Computed values

r2SCAN+rVV10 gives amorphous Sb30Ge16Te39Se15 (remark: a learned potential made the glass) a mass per unit volume of 5.609 g/cm³, a Young's modulus of elasticity of 23.9 GPa, a mean coordination number of 2.85, a bond length (mean) of 2.774 Å and a formation energy E_f of -0.0255 eV per atom.
r²SCAN predicts that glassy Ta₀.₆₄Al₀.₃₆Ox (remark: a learned potential made the glass) has a static dielectric constant of 15.0.
r²SCAN predicts that glassy SiAlLaOx (Si:Al:La = 82:10:8) (remark: a learned potential made the glass) has a static dielectric constant of 5.40.
r2SCAN with HSE06's shift predicts that glassy Ge–Sb–Te–Se (31 at.% Ge, 19 at.% Sb, 6 at.% Te and 44 at.% Se) (remark: a learned potential made the glass; this method failed a lab check: Tauc gap, between like materials) has a calculated band gap energy by the Tauc method of 0.825 eV.
r²SCAN gives glassy Si-Y-Al-O-N (cation ratio Si:Y:Al = 68:18:14, N/(N+O) = 0.34) (remark: a learned potential made the glass) an energy of formation of -2.389 eV per atom.
r2SCAN with HSE06's shift gives glassy Ge–As–Te (35 at.% Ge, 31 at.% As and 34 at.% Te) (remark: a learned potential made the glass) an optical constant n at 1550 nm of 4.649.
r2SCAN+rVV10 predicts that glassy Al-Y-Si-O-N (cation ratio Al:Y:Si = 63:28:9, N/(N+O) = 0.29) (remark: a learned potential made the glass) has a mass per unit volume of 3.753 g/cm³, a Young's modulus of elasticity of 145 GPa, an avg. CN of cations of 4.73, a bond length (mean) of 2.002 Å and a formation energy E_f of -2.79 eV per atom.
r2SCAN with HSE06's shift predicts that glassy SiH (atomic ratio Si:H = 61:39, mass density 2.115 g cm⁻³) (remark: a learned potential made the glass; this method failed a lab check: refractive index) has an optical constant n at 633 nm of 3.484.